r²SCAN+rVV10 predicts that the reaction O-Zr(NMe2)3* + OH → O-Zr(NMe2)2(OH)* + NMe2 (ligand's substitution by a radical; following O-H* + Zr(NMe2)4 → O-Zr(NMe2)3* + HNMe2; the grafted Zr is bonded to two O of the surface) on hydroxylated monoclinic ZrO2(-111) with 4.5 bridging OH/nm² (slab model with a 1.33 nm² lateral cell) has a Zr-O bond length of the newly formed bond in the product of 2.12 Å.